Computed values

CsCl-type AlFe, Ir atom occupying an Al lattice site (IrAl), 1 in every 16 substituted by HSEsol -> density of states within about 0.4 eV of the Fermi energy 0.367 states/eV per atom, spin polarization near EF -33.76 %, cell spin magnetic moment 38.01 μB, maximum local spin moment 2.635 μB
famatinite-type Cu3SbSe4, Mo atom occupying a Cu lattice site (MoCu) (site 1 of 2), 16.7% Mo doping by OFR2 -> density of states within about 0.4 eV of the Fermi energy 0.299 states/eV per atom, spin polarization near EF 21.96 %, cell spin magnetic moment 0.946 μB, maximum local spin moment 0.807 μB
orthorhombic SiO2 in Cmc21, #36, H atom occupying an O lattice site (HO) (site 2 of 5), 1 in every 16 substituted by r²SCAN -> cell spin magnetic moment 1 μB, maximum local spin moment 0.100 μB
monoclinic Ga6PSb3As2 in C2, #5 by GGA-PBEsol -> aggregate compressional wave velocity VP 4.513 km/s, vt (polycrystal) 2.603 km/s, elastic-constant Debye temperature TD 294.1 K
rhombohedral Nb2Mn3Ge (niobium manganese germanide) in R-3m, #166, neutral Ge-on-Nb antisite defect (GeNb), supercell of 24 atoms by HSE (remark: doubtful) -> cell spin magnetic moment 31.82 μB
TiNbSi4 in C2/m, neutral Ti vacancy, 36-atom cell by r²SCAN -> average outward relaxation of the first-neighbor shell around the defect -0.095 Å, maximum host-atom displacement Δr_max 0.164 Å
BaPt3 in R-3m, (10-10) surface, 6.6 Å film by DFT-LDA -> density of states within about 0.2 eV of the Fermi energy 0.714 states/eV per atom
orthorhombic CsRbNiCl5 (cesium rubidium nickel chloride) in Imm2, #44 by r²SCAN -> isotropic shear modulus μ (Hill approximation) 6.63 GPa, VRH Young's modulus 17.09 GPa, maximum local spin moment 0.837 μB, energy of mixing ΔE_mix (reference states: Cs2NiCl5 and Rb2NiCl5, both in space group I4mm) 4.246 meV/atom, Hill-averaged Poisson ratio 0.289, aggregate compressional wave velocity VP 2.719 km/s
orthorhombic intermetallic NiAu4Cu3Sn4 in Pmmm, #47 by r²SCAN -> density of states within about 0.4 eV of the Fermi energy 0.359 states/eV per atom
orthorhombic intermetallic Hf3TiIn in Cmcm, #63, (0 0 1) surface plane, 4.4 Å thin film by r²SCAN -> workfunction 3.76 eV
hexagonal perovskite VCsCl3 by HISS (remark: not the ground state) -> magnetic moment 0.60 μB/atom
anti-ThCr2Si2-type BiLa2O2 by vdW-DF -> density of states within about 0.4 eV of the Fermi energy 0.178 states/eV per atom
orthorhombic Rh3GeBi2 in Cmc21, #36, (1 0 0) surface plane, 5.8 Å thin film by HISS -> theoretical band gap Eg 0.00 eV
Ba4Li3AgCu4As8 in I-42m by r²SCAN -> density of states within about 0.4 eV of the Fermi energy 0.378 states/eV per atom, energy of mixing ΔE_mix (reference states: BaAgCuAs2 and BaLiCuAs2, both in space group P4/nmm) -6.453 meV/atom
tetragonal HfNi4P2 (hafnium nickel phosphide) in P42/mnm, #136, (0 0 1) surface plane, 5.3 Å thin film by r²SCAN -> mean NN distance 2.266 Å, distance between the top and bottom atomic planes of the slab 3.745 Å, minimum atomic pair distance r_min 2.183 Å
MgLaPt4Al2 in R-3m, Si substituting for Al, 1 in 8 by TM (remark: doubtful: it includes the strain energy of another functional's geometry) -> substitution energy 0.33 eV
cubic Sc6In2O (scandium indium oxide) in Fm-3m, #225, (1 1 1) surface plane, 5.1 Å thin film by HSE -> theoretical band gap Eg 0.00 eV
tetragonal intermetallic RhAl2Cu2 in P4/m, #83 by DFT-LDA -> density of states within about 0.4 eV of the Fermi energy 0.366 states/eV per atom
orthorhombic CdTa4C2As in Amm2, #38 by r²SCAN -> density of states within about 0.4 eV of the Fermi energy 0.321 states/eV per atom
tetragonal intermetallic Nb3Al2 in P4/mbm, #127 by mBEEF (remark: doubtful: it includes the strain energy of another functional's geometry) -> formation energy from the elements -0.29 eV per atom
monoclinic intermetallic Ca3Mg7Ag4 in C2/m, #12, In atom occupying a Mg lattice site (InMg) (site 2 of 4), 1 in every 21 substituted by GGA-PBEsol -> density of states within about 0.4 eV of the Fermi energy 0.525 states/eV per atom
tetragonal VRb2F2Br4 in I4/mmm, #139, (1 0 1) surface plane, 11.6 Å thin film by HSE03 -> theoretical band gap Eg 2.11 eV
Y2ZnAl3 in Fmmm, neutral Y vacancy (next to 8 Al, 2 Y and 4 Zn), 36-atom cell by GGA-PBEsol -> density of states within about 0.4 eV of the Fermi energy 0.508 states/eV per atom
trigonal intermetallic HfPd3Al2 in P-3m1, #164, (10-10) surface plane, 11.5 Å thin film by HSE -> density of states within about 0.2 eV of the Fermi energy 0.364 states/eV per atom
trigonal LiTlZnSe2 (lithium thallium zinc selenide) in P3m1, #156, In atom occupying a Tl lattice site (InTl), 11.1% In doping by OFR2 -> theoretical largest eigenvalue gap in the neighborhood of the Fermi level 0.887 eV, theoretical HOMO-LUMO energy gap ΔEHL 0.887 eV
CdGa2HfO6 in P-3m1 by GGA-PBEsol -> formation energy from the elements -2.13 eV per atom
tetragonal intermetallic Zr4GaAl in P4/mcc, #124, Sn atom occupying a Ga lattice site (SnGa), 1 in every 4 substituted by GGA-PBEsol -> substitution energy -0.07 eV
monoclinic ZrSnS4 (zirconium tin sulfide) in P21, #4 by GGA-PBEsol -> effective mass of electrons 0.85 m_e
tetragonal CaPt2AlGe (calcium platinum aluminum germanide) in P4/nmm, #129, (1 0 0) surface plane, 8.2 Å thin film by rMS-RPBEl -> theoretical band gap Eg 0.00 eV
trigonal intermetallic Nb4W3Mo2 in P-3m1, #164, (10-10) surface plane, 11.7 Å thin film by r2SCAN+SOC -> workfunction 3.96 eV
tetragonal La2Ir2Pt2P3 (lanthanum iridium platinum phosphide) in I-4m2, #119, (1 0 0) surface plane, 8.2 Å thin film by optB88-vdW -> workfunction 4.25 eV
monoclinic PdSO4 in C2/c, #15 by r²SCAN (remark: doubtful: it relaxed to a cell whose proportions differ from the given one's by over 8%) -> theoretical largest eigenvalue gap in the neighborhood of the Fermi level 1.465 eV, theoretical HOMO-LUMO energy gap ΔEHL 1.465 eV